DFT results

With r2SCAN+rVV10, we obtain for Ti2PS2 in R-3m a bare plasma frequency ωpl of 3.30 eV, a Fermi velocity vF (rms) of 3.94 ×10⁵ m/s, a resistivity–mean free path product (ρλ) of 18.8 ×10⁻¹⁶ Ω m², a lowest plasma frequency ωp of 1.52 eV, a maximum Drude plasma frequency of 3.89 eV and a ρ × λ (best axis) of 13.7 ×10⁻¹⁶ Ω m². With r2SCAN+rVV10, we obtain for Ba2UMg2As4 in C2/m a bare plasma frequency ωpl of 1.07 eV, a Fermi velocity vF (rms) of 2.41 ×10⁵ m/s, a resistivity–mean free path product (ρλ) of 111 ×10⁻¹⁶ Ω m², a lowest plasma frequency ωp of 0.12 eV, a maximum Drude plasma frequency of 1.85 eV and a ρ × λ (best axis) of 37.5 ×10⁻¹⁶ Ω m². Calculations on Mo1 Sc2 in P4/nmm, tetragonal with r2SCAN yield a bare plasma frequency ωpl of 2.75 eV, a Fermi velocity vF (rms) of 2.88 ×10⁵ m/s, a resistivity–mean free path product (ρλ) of 19.9 ×10⁻¹⁶ Ω m², a lowest plasma frequency ωp of 1.90 eV, a maximum Drude plasma frequency of 3.09 eV and a ρ × λ (best axis) of 16.2 ×10⁻¹⁶ Ω m². Calculations on D1a WNi4 with r2SCAN yield a bare plasma frequency ωpl of 3.26 eV, a Fermi velocity vF (rms) of 2.28 ×10⁵ m/s, a resistivity–mean free path product (ρλ) of 12.3 ×10⁻¹⁶ Ω m², a lowest plasma frequency ωp of 2.86 eV, a maximum Drude plasma frequency of 3.93 eV and a ρ × λ (best axis) of 8.80 ×10⁻¹⁶ Ω m². Calculations on C1 O1 Sc6 Zn2 in Fm-3m, cubic with r2SCAN yield a bare plasma frequency ωpl of 0.57 eV, a Fermi velocity vF (rms) of 1.11 ×10⁵ m/s and a resistivity–mean free path product (ρλ) of 186 ×10⁻¹⁶ Ω m². Calculations on Mn1 Sc2 Si2 in P4/mbm, tetragonal with r2SCAN yield a bare plasma frequency ωpl of 2.63 eV, a Fermi velocity vF (rms) of 3.24 ×10⁵ m/s, a resistivity–mean free path product (ρλ) of 24.5 ×10⁻¹⁶ Ω m², a lowest plasma frequency ωp of 2.62 eV, a maximum Drude plasma frequency of 2.65 eV and a ρ × λ (best axis) of 22.4 ×10⁻¹⁶ Ω m². With r2SCAN, we obtain for Al1 Fe8 Zr3 in R3m, rhombohedral a bare plasma frequency ωpl of 2.64 eV, a Fermi velocity vF (rms) of 2.85 ×10⁵ m/s, a resistivity–mean free path product (ρλ) of 22.2 ×10⁻¹⁶ Ω m², a lowest plasma frequency ωp of 2.44 eV, a maximum Drude plasma frequency of 2.73 eV and a ρ × λ (best axis) of 20.7 ×10⁻¹⁶ Ω m². Calculations on Ca4 Ir1 Sn8 in Pmm2, orthorhombic with r2SCAN yield a bare plasma frequency ωpl of 3.52 eV, a Fermi velocity vF (rms) of 5.10 ×10⁵ m/s, a resistivity–mean free path product (ρλ) of 22.1 ×10⁻¹⁶ Ω m², a lowest plasma frequency ωp of 2.04 eV, a maximum Drude plasma frequency of 4.40 eV and a ρ × λ (best axis) of 14.4 ×10⁻¹⁶ Ω m².